With r2SCAN, we obtain for Ca2HfPt7P3 (I-4m2) a ρλ along the worst axis of 45.3 ×10⁻¹⁶ Ω m².
Calculations on Ca<sub>5</sub>Al<sub>2</sub>Si<sub>3</sub>O<sub>14</sub> (C2/c) with r2SCAN yield a m<sub>e</sub>* along a of 0.49 m_e, an electron effective mass along [010] of 0.52 m_e and an electron effective mass perpendicular to the ab plane of 0.74 m_e.